First-principles data

Ba1 Mn2 O5 Sr1 (P4/mmm), V_O^0 (site 1 of 2), 36-atom simulation cell / HSE (remark: not the ground state) / density of states within about 0.4 eV of the Fermi energy: 0.056 states/eV per atom / spin polarization near EF: 80.87 % / net magnetic moment of the simulation cell (spin only): 32 Bohr magnetons / maximum site-projected spin moment: 3.654 Bohr magnetons
Ge2 Pt1 Ru1 Zr2 (Pmc2_1) / MS-PBEl / density of states within about 0.4 eV of the Fermi energy: 0.568 states/eV per atom
Cu2GeS3 (Imm2), Bi substituting for S (next to 2 Cu and 2 Ge), 1 in 15 / LDA / density of states within about 0.4 eV of the Fermi energy: 0.193 states/eV per atom
La2Zn5Al3 (P-4m2), neutral He interstitial, 30-atom cell / HSE / density of states within about 0.4 eV of the Fermi energy: 0.306 states/eV per atom
Co2 Ni9 Rh1 (P4/mmm), Au_Rh, 1/4 substitution / r²SCAN / density of states within about 0.4 eV of the Fermi energy: 1.068 states/eV per atom / spin polarization near EF: -71.39 % / net magnetic moment of the simulation cell (spin only): 46.08 Bohr magnetons / maximum site-projected spin moment: 2.067 Bohr magnetons
orthorhombic Cu2GeSe3 (Imm2), Cd substituting for Ge, 1 in 5 / r²SCAN / density of states within about 0.4 eV of the Fermi energy: 0.315 states/eV per atom
CeGaO3 (R-3c) / PBEsol+SOC / density of states within about 0.4 eV of the Fermi energy: 1.365 states/eV per atom / maximum site-projected spin moment: 0.905 Bohr magnetons / maximum absolute local orbital moment: 1.156 Bohr magnetons
C1 Ge10 Si1 (Cm), V_Ge^0 (site 2 of 10), 36-atom simulation cell / r2SCAN+SOC (remark: doubtful: the average over energy may be far from the value at the Fermi level itself, and can even change the other way) / density of states within about 0.4 eV of the Fermi energy: 0.150 states/eV per atom
P1 Pt3 Y1 (I4mm), Y_Pt^0 (12-fold site), 25-atom simulation cell / r2SCAN-L / density of states within about 0.4 eV of the Fermi energy: 0.432 states/eV per atom
Ni3 Pt3 Ti2 (Pmmm), Ti_Pt^0 (next to 6 Ni, 2 Pt and 4 Ti), 32-atom simulation cell / r2SCAN+rVV10 / density of states within about 0.4 eV of the Fermi energy: 0.511 states/eV per atom / spin polarization near EF: 4.22 % / net magnetic moment of the simulation cell (spin only): 1.542 Bohr magnetons / maximum site-projected spin moment: 0.591 Bohr magnetons
Al4 Ta1 Ti3 (C2/m), Ga_Al (site 1 of 2), 1/16 substitution / GGA-PBEsol / density of states within about 0.4 eV of the Fermi energy: 0.752 states/eV per atom
La2Mn2Rh3B4 (Fmmm) / GGA-PBEsol / density of states within about 0.4 eV of the Fermi energy: 0.406 states/eV per atom / spin polarization near EF: -34.95 % / maximum site-projected spin moment: 1.594 Bohr magnetons / formation energy referenced to the Fmmm phases of La2Mn5B4 and La2Rh5B4: -23.94 meV per atom